{"compound": "GaAl2As3", "space_group": "Cc", "system": "silicon-on-gallium substitution, under the most favorable growth conditions for the defect", "method": "r2SCAN with HSE06 band edges", "remark": "further charges may be stable", "defect formation energy at mid-gap [eV]": 0.46}
{"compound": "ScInS3", "space_group": "Cmc2_1", "system": "indium-on-scandium antisite, under the most favorable growth conditions for the defect", "method": "r2SCAN+rVV10 with HSE06 band edges", "defect formation energy at mid-gap [eV]": -0.08}
{"compound": "Hg2P2Se6", "space_group": "C2/c", "system": "sulfur-on-selenium substitution, 8f position, fractional coordinates 0.12, 0.42, 0.12, synthesis conditions most favouring the defect", "method": "r2SCAN+rVV10 with HSE06 band edges", "defect formation energy at mid-gap [eV]": 0.06}
{"compound": "CsScMo2O8", "space_group": "P-3m1", "system": "zirconium-on-scandium substitution, under the most favorable growth conditions for the defect", "method": "r2SCAN with HSE06 band edges", "remark": "further charges may be stable", "defect formation energy at mid-gap [eV]": -0.81}
{"compound": "LaSbO4", "space_group": "P2_1/c", "system": "silicon-on-antimony substitution, under the most favorable growth conditions for the defect", "method": "r2SCAN with HSE06 band edges", "remark": "further charges may be stable", "defect formation energy at mid-gap [eV]": 1.76}
{"compound": "InAlSb2", "space_group": "I-42d", "system": "carbon-on-antimony substitution, under the most favorable growth conditions for the defect", "method": "r2SCAN+rVV10 with HSE06 band edges", "defect formation energy at mid-gap [eV]": 2.13}
{"compound": "alpha-quartz GeO2", "space_group": "P3_121", "system": "oxygen vacancy, under the most favorable growth conditions for the defect", "method": "r2SCAN with HSE06 band edges", "remark": "further charges may be stable", "defect formation energy at mid-gap [eV]": 0.62}
{"compound": "Ca2Sb", "space_group": "I4/mmm", "system": "oxygen-on-antimony substitution, under the most favorable growth conditions for the defect", "method": "r2SCAN+rVV10 with HSE06 band edges", "remark": "further charges may be stable", "defect formation energy at mid-gap [eV]": 2.74}